| compound | space group | method | states at the Fermi level [per eV per atom] |
|---|---|---|---|
| TaNb2Se4S2 | Cm | r²SCAN+rVV10 | 0.19 |
| Ca2MnPd7P3 | I-4m2 | DFT (r2SCAN) | 0.33 |
| AlRhCoMg | F4̄3m | DFT (r2SCAN) | 0.27 |
| Ni₂Ca₂Ge₂N | C2/m | DFT (r2SCAN) | 0.55 |
| AlZn₃Cu₄Ca₂ | P4̄m2 | DFT (r2SCAN) | 0.50 |
| Os3Be17 | Im-3 | DFT (r2SCAN) | 0.13 |
| ZnAu₂Ag₈ | C2/m | DFT (r2SCAN) | 0.25 |
| SnAg₃Ca₂ | Fmmm | DFT (r2SCAN) | 0.32 |
| ZrLaAsO | P4/nmm | DFT (r2SCAN) | 0.51 |
| MgTi4Pt5 | P4/mmm | DFT (r2SCAN) | 0.49 |
| NiHfGe₂ | P4/nmm | DFT (r2SCAN) | 0.53 |
| HfTe₃ | Cmcm | r²SCAN+rVV10 | 0.26 |
| Al₈Ga₂Pt | C2/m | DFT (r2SCAN) | 0.28 |
| SrCu6Ga6 | Immm | DFT (r2SCAN) | 0.29 |
| TiTa2V2B6 | Cmmm | DFT (r2SCAN) | 0.20 |
| TaHf₃C₄ | R3̄m | DFT (r2SCAN) | 0.20 |